DFT results

According to DFT (r2SCAN), Pb7 Sn1 Te8 (space group Fm-3m, no. 225) has a mean polar phonon frequency of 14 meV and an average phonon energy ⟨ħω⟩ of 9 meV.